{"compound": "Nb4 adsorbed on clean wurtzite ZnO(10-10)", "system": "most stable structure located, not reacted with the substrate", "method": "rev-vdW-DF2", "remark": "the same calculation in r2SCAN+rVV10 missed its lab check; rests on an intact structure that is metastable against reacting with the surface; the flat form isn't level", "binding energy per atom against isolated adatoms (positive if bound) [eV]": 1.45, "energy to detach one atom as an isolated adatom [eV]": 1.56, "energy per atom relative to the bulk metal [eV]": 1.88}
{"compound": "second transition state in the aqueous oxidation of the Si-Ge bond of SiH(GeH3)(OH)-GeH3 (a cluster model of SiGe) by H2O2 with F⁻", "system": "3 further explicit waters, etchant at 1 mol/L, its parts already together, multistep oxidation; at this point: Ge-O forms, Si-Ge breaks, O-O breaks and 2 H transfers", "method": "B3LYP-D4/C-PCM", "Si-Ge distance (bond to the leaving group) [Å]": 2.563, "magnitude of the imaginary frequency [cm-1]": 379}
{"compound": "RuAl (ruthenium aluminide)", "space_group": "Pm-3m, No. 221", "system": "kink in a ledge lying along [1-11] on the (110) surface plane, no reconstruction, vicinal (6 5 -2) cell with kinks every 8.6 Å along the step and 8.0 Å terraces, kink missing 0.5 Al atoms compared with bulk plus terraces, Ru with coordination number 7 at a 3.09 Å cutoff", "method": "PBEsol", "outward displacement from the bulk site (normal to the vicinal surface) [Å]": -0.41, "mean change in its bond lengths from the bulk [%]": -6.1, "centre of its occupied d states (relative to the Fermi level) [eV]": -2.27}
{"compound": "Ru(0001) slab with an ordered (2×2) overlayer of O adatoms in threefold hcp positions (¼ monolayer)", "system": "surface Ru atom (bonded to H, O and 9 Ru; 1.1 Å below the adsorbate-free surface's top heavy atom) beside the adsorbed product of the step MeOH → OMe* + H* (MeOH dissociates at a bond to H), 0.99 nm⁻² coverage", "method": "r2SCAN ΔSCF on r2SCAN+rVV10 geometries", "remark": "the product may have lower forms", "core-level Ru 3d5/2 binding energy (from the Fermi level, calibrated to one measured line) [eV]": 280.00, "core-level Ru 3d5/2 binding-energy shift (relative to the substrate's own line) [eV]": 0.01, "initial-state part of the Ru 3d5/2 shift (relative to the substrate's own line) [eV]": 0.10, "final-state (screening) part of the Ru 3d5/2 shift (relative to the substrate's own line) [eV]": -0.09}
{"compound": "β-gallium oxide", "space_group": "C2/m, No. 12", "system": "C–Mg defect pair (CO–MgGa), charge 0, spin 1/2, on the O site with 3 Ga at a mean 1.91 Å and the Ga site with 6 O at a mean 2.00 Å, about C1 symmetry, nucleus: Ga with 5 O at 1.97 to 2.08 Å and 1 C at 2.02 Å, 2.02 Å from the atom with the most spin", "method": "DD-PBE0 on HSE06 geometries", "remark": "the isotropic part lacks core polarization", "isotropic ⁶⁹Ga hyperfine coupling a [MHz]": -44.7, "axial ⁶⁹Ga hyperfine coupling b (A∥ = a + 2b) [MHz]": 7.02}
{"compound": "the second intermediate in the aqueous cleavage of the Si-N bond of Si(NH2)2(OH)-NHSiH3 (a cluster model of silicon nitride) by water", "system": "1 further explicit water, in pure water, associative path; at this point: adduct", "method": "B3LYP-D4/C-PCM", "Si-N distance (bond to the leaving group) [Å]": 1.967}
{"compound": "reaction Sc(MeCp)3(g) + SiH2Cl2(g) → ScSi(s) + 3 cyclo[C(CH2)CHCHCHCH](g) + 3/2 H2(g) + 2 HCl(g)", "method": "rev-vdW-DF2", "remark": "this method missed its lab check, putting depositions too far uphill", "electronic reaction energy [eV]": 6.98, "reaction free energy with each gas at 1 bar (200 °C) [eV]": 3.45, "reaction free energy with each gas at 1 bar (300 °C) [eV]": 2.83, "reaction free energy with each gas at 1 bar (400 °C) [eV]": 2.21}
{"compound": "β-Si3N4(0001) with 6.0 NH2 and 6.0 NH per nm²", "system": "etch step (*N)Si(OH)3 + H2O(g) → *NH + Si(OH)4(g) (H2O breaking the last Si-N back bond, with a neighbouring group of the surface as the proton's relay; once the site has reacted with 2 H2O), 1.50 nm² cell", "method": "HSE06-D3(BJ)//r2SCAN+rVV10", "remark": "not checked against measurements", "adsorption energy before reaction (negative if bound) [eV]": -0.59, "reaction energy (from the separated reactants to the separated products) [eV]": 0.01, "reaction energy (from the separated reactants to the adsorbed products, before desorption) [eV]": -1.14, "desorption energy of the gaseous product [eV]": 1.15}
{"compound": "subsurface C interstitial in Al-terminated γ-TiAl(110)", "system": "indices of the four-atom cell, 1.5 C atoms/nm², most stable site 2.15 to 5 Å deep", "method": "r2SCAN+rVV10 on rescaled rev-vdW-DF2 geometries", "remark": "the same calculation in rev-vdW-DF2 missed its lab check on pure metals; the slab may have a lower magnetic state", "absorption energy (C taken from gaseous CH4 minus 2 H2, negative if exothermic) [eV]": 0.62, "energy relative to C on the surface [eV]": -0.73}
{"compound": "wurtzite GaN", "space_group": "P63mc", "system": "Al on Ga's site next to interstitial N, charge 0, C1 symmetry", "method": "RPBE at r2SCAN's lattice", "bond length N-N (at the defect) [Å]": 1.378, "mean distance from Al to 4 N neighbours (for the defect's Al) [Å]": 1.887}
{"compound": "amorphous In-Ga-Zn oxide (In:Ga:Zn = 1:1:2)", "system": "In atom (bonded to 5 O and 1 H; to 6 O without the defect; 2.04 Å from the defect) at an O vacancy holding one H (charge +1; as H on metal; the missing O was bonded to 2 In and 2 Zn; nearest metals Zn at 1.7 Å, In at 2.2 Å, In at 2.5 Å, Zn at 2.7 Å and Ga at 3.2 Å)", "method": "r²SCAN", "remark": "not checked against measurements; a learned potential made the glass; without the cell's charged background, about 0.2 eV higher per unit of positive charge; with the core hole its sign may differ", "initial-state In 1s binding-energy shift (relative to its element's mean in the defect-free film) [eV]": 0.60, "initial-state In 1s binding-energy shift (relative to the same atom without the defect) [eV]": 0.44}
{"compound": "O-vacancy–H complex near the interface of Hf₀.₅Zr₀.₅O₂ on SiO₂ on Si(001)", "system": "0.1 Å into the amorphous SiO2 from interface 2, the first interface of SiO2 with Hf0.5Zr0.5O2", "method": "TASK", "remark": "one site in one model; one charge is only metastable; the passivant doesn't stay bonded at the defect; its depth differs with its charge; the same calculation in HSE06 missed its lab check", "transition level above valence band of Si (+3/+1) [eV]": -0.95, "transition level above valence band of Si (+2/+1) [eV]": -2.15}
{"compound": "cubic lanthanum oxide", "space_group": "Ia-3, No. 206", "system": "N in an interstitial position (Nᵢ)", "method": "HSE06", "remark": "a lower state may be missing; r2SCAN misplaces the host's 4f levels; the host's gap may be too narrow; this method missed its lab check", "transition level above valence band (-1/-3) [eV]": 3.16, "transition level below conduction band (-1/-3) [eV]": 1.78}
{"compound": "MoP (molybdenum phosphide)", "space_group": "P-6m2, No. 187", "system": "bound N–vacancy pair, with the vacancy on the P site,, N coordinated by 6 Mo", "method": "PBEsol on rescaled r2SCAN geometries", "remark": "not checked against measurements", "binding energy of interstitial N to the vacancy (positive if they attract, without zero-point energy) [eV]": 3.63, "binding energy of interstitial N to the vacancy (positive if they attract, with zero-point energy from r2SCAN) [eV]": 3.70}
{"compound": "bare m-HfO₂(-111) surface", "system": "ordered monolayer of the phosphonic acid C6H2F5O3P (R-PO(OH)2 → RPO3H* + H*, R = pentafluorophenyl, H* on a surface anion), molecules packed at 2.29 per nm², 1 to a cell", "method": "rev-vdW-DF2", "remark": "protons moved, so the layer isn't quite the equation's product", "mean number of bonds to the surface [per molecule]": 3, "mean bond length from the molecule's O to the surface's Hf [Å]": 2.16}
{"compound": "ordered In₀.₅Al₀.₅P", "space_group": "P-4m2, No. 115", "system": "Mo incorporated on the In sublattice (MoIn)", "method": "r2SCAN with HSE06 band edges", "zero phonon line (hole capture at charge 0) [eV]": 1.24, "relaxation energy (hole capture at charge 0) [eV]": 0.22, "mean phonon energy (hole capture at charge 0) [meV]": 35, "lower bound on the Huang Rhys factor (hole capture at charge 0)": 6.2, "classical barrier to nonradiative capture (hole capture at charge 0) [eV]": 1.21, "emission width at 300 K (hole capture at charge 0) [eV]": 0.27}
{"compound": "CdTe (cadmium telluride)", "system": "Ag–H defect pair (Ag_Cd–Hᵢ), charge 0, C3v symmetry, local vibrational mode: the highest of 2, mainly a stretch of Te-H", "method": "r²SCAN", "remark": "the neighbours' giving way would lower it by roughly 3%", "anharmonic fundamental wavenumber (along this mode alone) [cm-1]": 1676, "anharmonic first-overtone wavenumber [cm-1]": 3328, "anharmonic fundamental wavenumber (with D in place of H) [cm-1]": 1200, "anharmonic H/D wavenumber ratio": 1.397, "anharmonic change of the wavenumber (from the harmonic one) [%]": -4.0}
{"compound": "the aqueous cleavage of the Ta-N bond of TaO(OH)2-NHTaO(OH)2 (a cluster model of the oxidised surface of a nitride of Ta) by OH⁻", "system": "3 further explicit waters, etchant at 1 mol/L, hydrolysis", "method": "LC-ωPBE-D3(BJ)/SMD//B3LYP-D4", "remark": "this method missed its lab check; the metal has fewer neighbors than in many solids, so may react far more easily than its film; the metal may hold too few waters; ωB97M-V's barriers on metals are below measured ones; forms with a further bridge, which can be much lower, were left out", "Gibbs energy barrier at 25 °C (largest rise from the reactants or any minimum reached first) [kJ/mol]": 45.3, "log10 of the Eyring rate per bond in s⁻¹ (25 °C, 1 mol/L of etchant)": 4.8}
{"compound": "ZnInGaO₄ (indium gallium zinc oxide)", "space_group": "R3m, No. 160", "system": "Sb incorporated on the Zn sublattice (SbZn), ordered model, q = +2, 1 unpaired electron(s), no phonon–free-carrier scattering, 1×10²⁰ cm⁻³ defects, direction-averaged", "method": "HSE06 (partly with r2SCAN force constants) + T-matrix and Boltzmann transport", "remark": "the same calculation in r2SCAN missed its lab check on dopants that give free carriers; the defect's scattering is probably a little low; leaves out scattering by the defect's spin or reorientation; the real, disordered material conducts heat much less well; probably a little high, from the phonon mesh", "reduction of the lattice thermal conductivity at 300 K [%]": 49, "added thermal resistivity at 300 K [m K/kW]": 39}
{"compound": "V_Si near the interface of HfO₂-capped SiO₂ on Si₀.₇₅Ge₀.₂₅(001) strained to Si", "system": "1.6 Å into the Si0.75Ge0.25 from interface 4, the lower (001) face of Si0.75Ge0.25 against SiO2, at a site bonded to 4 Si, Fermi level at the VBM of Si0.75Ge0.25, against Si", "method": "r²SCAN", "remark": "one site in one model; includes a wider rearrangement of the stack; not converged with the cell's size; not checked against measurements", "formation energy (charge 0) [eV]": 2.41}
{"compound": "Y-doped anatase TiO₂ with 2 Y substituting for Ti and 1 oxygen vacancy per 24 formula units", "system": "minimum-energy configuration among those sampled, fully optimized, Pm symmetry, axes as in undistorted anatase, ordered a ≤ b", "method": "PBEsol on r2SCAN+rVV10 geometries", "remark": "not checked against measurements", "mean Born effective charge of Ti along a [e]": 6.10, "mean Born effective charge of Ti along b [e]": 6.33, "mean Born effective charge of Ti along c [e]": 5.51, "mean Born effective charge of Y along a [e]": 3.47, "mean Born effective charge of Y along b [e]": 4.53, "mean Born effective charge of Y along c [e]": 4.26}
{"compound": "SiH₂Cl₂* scission to SiH₂Cl* + Cl* on Si-terminated RhSi (011) (MnP structure type, axis convention b < a < c) precovered by 10.1 F nm⁻²", "system": "surface cell area 1.58 nm²", "method": "harmonic transition-state theory on optB88-vdW//rev-vdW-DF2", "remark": "the same calculation in rev-vdW-DF2 missed its lab check on clean surfaces' barriers; the layer has a lower arrangement that the search missed; the surface itself rearranges; counts from the reactant's rearranged layer; the top may be too high, as its layer is in a higher form than the reactant's; may include a further rebuilding of the surface; any barrier to entering the layer is left out; only an estimate, as no saddle converged", "log10 of the reaction probability per collision from the gas (300 °C, if the layer doesn't block it)": -4.7}
{"compound": "N2 adsorbed on Si(100)-(2×1), with one F on each dimer atom", "system": "coverage 0.85 per nm², intact", "method": "rev-vdW-DF2//r2SCAN+rVV10", "remark": "not checked against measurements", "adsorption energy (negative if bound) [eV]": -0.14}
{"compound": "O-covered Ir(111) (0.25 ML, fcc sites, 2×2)", "system": "Mo atom (in Cl3MoO; bonded to O and 3 Cl, and to O of the surface) of reacted MoOCl4 (split into Cl3MoO (on Ir and O) and Cl (on Ir)), 0.98 nm⁻² coverage", "method": "PBEsol ΔSCF on r2SCAN+rVV10 geometries", "remark": "not checked against measurements; other products may be lower; less sure for a transition metal in a compound", "core-level Mo 3d5/2 binding-energy shift (relative to Mo bonded to O and 4 Cl in gaseous MoOCl4, after adding the adsorbate-free surface's work function) [eV]": -4.03}
{"compound": "amorphous In-Ga-O with In:Ga = 1:5", "system": "In atom (neighbours O at 2.05, 2.09, 2.13, 2.18, 2.30 and 2.36 Å; nearest metal Ga at 2.99 Å; 2.71 Å from the defect) at an O vacancy with one H 3.1 Å away (charge 0; as a hydroxyl; the missing O was bonded to 1 In and 2 Ga; the metals nearest to the vacant site are Ga at 1.5 Å, Ga at 1.5 Å, Ga at 3.0 Å, In at 3.0 Å and In at 3.4 Å)", "method": "r²SCAN", "remark": "a learned potential made the glass; this form is never the stable one in HSE06", "net s spin on the atom (in its PAW sphere) [electrons]": 0.002, "net p spin on the atom (in its PAW sphere) [electrons]": 0.000, "net d spin on the atom (in its PAW sphere) [electrons]": 0.001}
{"compound": "hydroxylated rutile SnO2(110), with 4.7 terminal OH and 4.7 bridging OH per nm²", "system": "reaction O-H* + SnMe(NMe2)3 → O-Sn(NMe2)3* + CH4 (first ligand exchange), 1.29 nm² cell", "method": "transition-state theory on rev-vdW-DF2//r2SCAN+rVV10", "remark": "r2SCAN+rVV10 missed its lab check on barriers; a barrierless path may exist; a lower path may exist; charge probably enters the slab's conduction band, so it's sensitive to the k-mesh and method; sensitive to the slab's thickness", "log10 of the rate constant of crossing the barrier in s⁻¹ (from the adsorbed state, 100 °C)": -5.1, "log10 of the rate constant of crossing the barrier in s⁻¹ (from the adsorbed state, 200 °C)": -1.4, "log10 of the rate constant of crossing the barrier in s⁻¹ (from the adsorbed state, 300 °C)": 1.0, "log10 of the rate constant of crossing the barrier in s⁻¹ (from the adsorbed state, 400 °C)": 2.7}
{"compound": "O vacancy near the amorphous La₂O₃/amorphous HfO₂ interface", "system": "at a depth of 3.5 Å in amorphous La₂O₃ from interface 1, 4-fold coordinated by La", "method": "r²SCAN", "remark": "one site in one model; shallow levels aren't counted; the defect moves or rebonds away from this site; includes a wider rearrangement of the stack; a charge that is stable in HSE06 wasn't tried in r2SCAN; a lower structure may be missing", "stable charge with the Fermi level at the VBM of amorphous La2O3 [e]": 2, "stable charge with the Fermi level at the CBM of amorphous La2O3 [e]": 0.00}
{"compound": "amorphous In-Ga-Zn oxide (In:Ga:Zn = 2:1:1)", "system": "O atom (neighbours Zn at 2.05 Å (which has 4 O), In at 2.15 Å (6 O), In at 2.17 Å (6 O), In at 2.20 Å (3 O); 3.39 Å from the defect) at an O vacancy (charge 0; the missing O was bonded to 1 In and 2 Ga; nearest metals In at 1.5 Å, Ga at 1.7 Å, Ga at 2.8 Å, Zn at 3.2 Å and Zn at 3.3 Å), 1 eV broadening, energy scale calibrated to ZnO's measured peak", "method": "r2SCAN with half a core hole", "remark": "such values missed their lab check; a learned potential made the glass", "onset of the O K-edge absorption (where the cross-section reaches 0.25 Mb) [eV]": 531.31, "centroid of the O K-edge absorption (over 528 to 548 eV) [eV]": 538.36, "peak energy of the O K-edge absorption (1st of 4 peaks) [eV]": 533.9, "peak energy of the O K-edge absorption (2nd of 4 peaks) [eV]": 537.3, "peak energy of the O K-edge absorption (3rd of 4 peaks) [eV]": 540.9, "peak energy of the O K-edge absorption (4th of 4 peaks) [eV]": 545.9}
{"compound": "4H-SiC(11-20) with an adlayer of H", "system": "reaction SiH2Cl2(g) + H* → SiH2Cl* + HCl(g) (exchange with a surface group; the molecule's Si atom gives one of its own H atoms to the leaving group, and takes the surface's) at a surface Si atom, 1.07 nm² supercell", "method": "HSE06-D3(BJ)//r2SCAN+rVV10", "remark": "not checked against measurements", "adsorption energy before reaction (negative if bound) [eV]": -0.42, "reaction energy (from the separated reactants to the separated products) [eV]": 0.67, "reaction energy (from the separated reactants to the adsorbed products, before desorption) [eV]": 0.38, "desorption energy of the gaseous product [eV]": 0.29}
{"compound": "bixbyite In2O3", "space_group": "Ia-3", "system": "Zr on In's site next to a vacancy of In, in its lowest form at each charge", "method": "HSE06", "remark": "not checked against measurements", "lowest principal value of the elastic dipole (positive if it expands the crystal) (charge -2, Fermi level at the valence band top) [eV]": 3.9, "middle principal value of the elastic dipole (positive if it expands the crystal) (charge -2, Fermi level at the valence band top) [eV]": 5.0, "highest principal value of the elastic dipole (positive if it expands the crystal) (charge -2, Fermi level at the valence band top) [eV]": 9.4}
{"compound": "Bi-substituted h-BN monolayer with an adjacent V_N, Bi on the B sublattice, free-standing", "method": "HSE06", "remark": "the conduction band edge is a weakly bound state; such values missed their lab check", "transition level below conduction band (+1/0) [eV]": 3.91, "transition level below conduction band (0/-1) [eV]": 1.88}
{"compound": "rutile germanium dioxide", "system": "F–N defect pair (FO–NO), charge +1, spin 1/2, about C2v symmetry, nucleus: N with 3 Ge at 1.89 to 1.97 Å, part of the defect and with the most spin", "method": "HSE06", "isotropic ¹⁴N hyperfine coupling a [MHz]": 35.7, "axial ¹⁴N hyperfine coupling b (A∥ = a + 2b) [MHz]": 42.7, "quadrupole coupling eQVzz/h of ¹⁴N [MHz]": 3.51, "field-gradient asymmetry η": 0.13, "net spin on the atom (in its Voronoi cell) [electrons]": 0.895, "net s spin on the atom (in its PAW sphere) [electrons]": 0.024}